*BH2N(C(CH3)(NCH(CH3)2))(CH(CH3)2) → *iPr-amd + *BH2 step on cobalt (0001), iPr-amd: N,N'-diisopropylacetamidinate | harmonic transition-state theory on RPBE//rev-vdW-DF2 | log10 of the backward rate constant in s⁻¹ (300 °C, per site at unit coverages) 9.7 | log10 of the reaction probability per collision from the gas (300 °C) -16.8
uncovered (111) face of rhodium, Cl atom (bonded to 3 Rh of the surface) of the adsorbed product of the step TiCl4 → TiCl3* + Cl*, adsorbate coverage of 1.01 per nm² | r2SCAN+rVV10 (remark: the product may have lower forms) | shortest bond length Cl-Rh (to the surface) 2.40 Å | longest bond length Cl-Rh (to the surface) 2.46 Å | height above the adsorbate-free surface's top heavy atom 1.9 Å
Si, indium substitutional, net charge 0, electron spin 1/2, roughly Cs local symmetry | r2SCAN on HSE06 geometries (remark: the cell is far too small for this state) | net spin on all the In atoms 0.05 electrons | net spin on all the Si atoms 0.95 electrons
monoclinic HfO2, complex formed by zirconium on the hafnium site and interstitial hydrogen, net magnetization 1 μB (q = 0), 0 μB (q = -1), metastable geometry for q = 0 | HISS (remark: one charge is never the lowest (negative U); this method missed its lab check) | transition level above valence band (0/-1) 3.22 eV | transition level below conduction band (0/-1) 3.35 eV
PtCaSi in P2_13, r²SCAN geometry | HSE06 + Boltzmann transport with a constant relaxation time (remark: the same calculation in r2SCAN missed its lab check on Hall coefficients for a constant mean free path) | ordinary weak-field Hall coefficient at 295 K (negative if electron-like) 11.6 ×10⁻¹⁰ m³/C
Ga-Zn-O in the amorphous phase (Ga:Zn at. ratio 1:5), O atom (bonded to 4 Zn; 3.52 Å from the defect) at an O vacancy (charge 0; the missing O was bonded to 4 Zn; nearest metals Zn at 1.6 Å, Zn at 1.7 Å, Zn at 1.7 Å, Zn at 1.9 Å and Zn at 3.7 Å) | HSE06 on r2SCAN geometries (remark: such values missed their lab check; a learned potential made the glass) | quadrupole coupling C_Q of ¹⁷O -3.24 MHz
L12 ScAl3 | PBEsol + Boltzmann transport (remark: the same calculation in r2SCAN missed its lab check) | phonon-limited resistivity at 295 K 6.18 μΩ cm | phonon-limited resistivity at 373 K 8.26 μΩ cm | phonon-limited resistivity at 673 K 16.2 μΩ cm
process H2O2 + Si(OH)(GeH3)2(SiH3) → H2O + Si(OH)(GeH3)2(OSiH3) in the aqueous phase, solutes in molecular (undissociated) form, 1 M in pure water, implicit solvation only | LC-ωPBE-D3(BJ)/SMD//B3LYP-D4 (remark: checked against only a few measurements) | Gibbs energy of reaction at 25 °C -507.6 kJ/mol
isolated neutral La–Tl atom pair, lowest electronic state found, head-on collision, vs. center-of-mass energy | scalar-relativistic LDA (remark: not checked against measurements; lacks spin-orbit coupling, which matters here) | distance of closest approach (at 1 eV) 2.243 Å | distance of closest approach (at 3 eV) 2.114 Å | distance of closest approach (at 10 eV) 1.885 Å | distance of closest approach (at 30 eV) 1.617 Å | distance of closest approach (at 100 eV) 1.303 Å
wurtzite AlN with Ga on 4.17% of the cation sites and La on 4.17% of the cation sites, stress-free, one quasi-random Al44Ga2La2N48 cell, single domain | DFT-LDA (remark: not checked against measurements) | piezoelectric constant e33 1.64 C/m² | piezoelectric constant e31 -0.64 C/m² | piezoelectric constant e15 -0.47 C/m² | piezoelectric constant e31,f of a clamped film -1.17 C/m²
α-Ti in P63/mmc, Li on Ti's site | r2SCAN meta-GGA (remark: the same calculation in PBEsol missed its lab check) | relaxation volume -1.9 Å³ | slope of the formation energy with tensile biaxial strain in the (001) plane 18 meV/% | slope of the formation energy with tensile strain under uniaxial stress along [100] 6 meV/%
gaseous AlF3, 10 Pa in 100 Pa of N2 | unimolecular rate theory on CCSD(T)//PBE0-D3(BJ) (remark: the same calculation in ωB97M-V missed its lab check on main-group rates) | log10 of an upper bound on the total one-step unimolecular decomposition rate in s⁻¹ (100 °C) -75.7 | log10 of an upper bound on the total one-step unimolecular decomposition rate in s⁻¹ (200 °C) -56.9 | log10 of an upper bound on the total one-step unimolecular decomposition rate in s⁻¹ (300 °C) -44.7 | log10 of an upper bound on the total one-step unimolecular decomposition rate in s⁻¹ (400 °C) -36.2
elementary step CCHCHCHCH(C)O* + * → CCHCCHCH(C)O* + H* on Ru(10-15) | harmonic transition-state theory on r2SCAN+rVV10//rev-vdW-DF2 (remark: the same calculation in rev-vdW-DF2 missed its lab check on barriers) | log10 of the forward rate constant in s⁻¹ (200 °C) 1.8 | log10 of the forward rate constant in s⁻¹ (300 °C) 3.9 | log10 of the forward rate constant in s⁻¹ (400 °C) 5.3 | log10 of the backward rate constant in s⁻¹ (300 °C, per site at unit coverages) 6.0
reaction Ti(CH3)(NH3)Cp2* → Ti(CH3)(NH2)Cp2* + H* on N/Ti-terminated TiN(100) | rev-vdW-DF2 (remark: this method missed its lab check) | activation barrier from the adsorbed reactant 0.56 eV
wurtzite ZnO with 50% Cd on the cation sublattice, no applied stress, one SQS realization with cell contents Zn24Cd24O48 | r2SCAN meta-GGA (remark: not checked against measurements; the gap is narrow, which makes responses unsure) | electromechanical coupling kt² 13.3 %
gaseous Ti(SH)⁺, triplet, cation of: (sulfanyl)titanium | ωB97M-V//ωB97X-D3(BJ) (remark: the singlet is spin-contaminated, so the true gap is probably about twice this) | electronic energy of the singlet relative to the triplet 0.44 eV
gas-phase reaction Si(NHtBu)(OMe)3 → Si(OMe)3 + NHtBu | a collision-limit estimate on CCSD(T)//PBE0-D3(BJ) (remark: not checked against measurements) | log10 of an upper bound on the high-pressure rate constant in s⁻¹ (200 °C) -30.4 | log10 of an upper bound on the high-pressure rate constant in s⁻¹ (300 °C) -21.5 | log10 of an upper bound on the high-pressure rate constant in s⁻¹ (400 °C) -15.2
a-InGaZnO (In:Ga:Zn = 2:1:2), O atom (bonded to 2 In and 2 Zn; 3.20 Å from the defect) at interstitial H (charge +1; as a hydroxyl; nearest metals Zn at 2.5 Å, Zn at 2.5 Å, Zn at 2.5 Å, In at 2.6 Å and In at 2.7 Å) | HSE06 on r2SCAN geometries (remark: such values missed their lab check; a learned potential made the glass; the structure isn't a minimum in HSE06) | quadrupole coupling C_Q of ¹⁷O -1.49 MHz
H-covered InP(001), 2×2 reconstructed, reaction Zn(C2H5)2(g) + H* → ZnC2H5* + C2H6(g) (exchange with a surface group; the molecule's C atom bonds to the surface group's H atom, and the rest of the molecule stays on the surface) at a surface P atom, one hydrogen atom per dimer, 1.39 nm² surface cell | r2SCAN+rVV10 | C-H distance at the transition state (a bond that the reaction forms) 1.58 Å | Zn-C distance at the transition state (a bond that the reaction breaks) 2.12 Å | P-H distance at the transition state (a bond that the reaction breaks) 1.69 Å | lower bound on the transition state's imaginary frequency 1040 cm-1
bare (101) surface of anatase TiO2, ordered monolayer of the amine C18H39N (R-NH2 → RNH2*, R = octadecyl), surface density 5.17 molecules per nm², 2 in each cell | optB88-vdW on rev-vdW-DF2 geometries (remark: this kind of calculation missed its lab check; such changes were mostly too negative) | change in work function on coating (the step in the vacuum level, with no band bending) -2.90 eV
magnesium-doped Hf0.5Zr0.5O2, monoclinic P21/c polymorph, 9.38% cation-site substitution, 4.69% of O sites vacant as compensation, no applied stress, one SQS realization with cell contents Zr15Hf14Mg3O61 | DFT (PBEsol) | mean static permittivity (at fixed strain) 18.2 | lowest principal static permittivity (at fixed strain) 15.9 | middle principal static permittivity (at fixed strain) 19.0 | highest principal static permittivity (at fixed strain) 19.7
alpha-quartz SiO2 in P3_221, complex formed by tin on the silicon site and interstitial fluorine, charge 0, spin 1/2, about C1 symmetry, nucleus: Sn with 4 O at 1.90 to 2.07 Å and 1 F at 2.02 Å, part of the defect, 2.07 Å from the atom with the most spin | HSE06 hybrid DFT (remark: HSE06, which gave the structure, may spread the hole too far; the isotropic part lacks core polarization) | isotropic ¹¹⁹Sn hyperfine coupling a 192 MHz | axial ¹¹⁹Sn hyperfine coupling b (A∥ = a + 2b) 10.5 MHz
wurtzite GaN in P63mc, Fe on Ga's site, in its lowest form at each charge | r2SCAN meta-GGA (remark: not checked against measurements) | relaxation volume (charge 0) 0.9 Å³ | slope of the formation energy with tensile biaxial strain in the (001) plane (charge 0) -19 meV/% | slope of the formation energy with tensile strain under uniaxial stress along [100] (charge 0) -7 meV/%
the gas-phase dissociative electron attachment e⁻ + PdI2 → PdI + I⁻ | ωB97M-V//ωB97X-D3(BJ) (remark: not checked against measurements; unsure, as CCSD(T) disagrees) | thermochemical threshold energy at 0 K -1.60 eV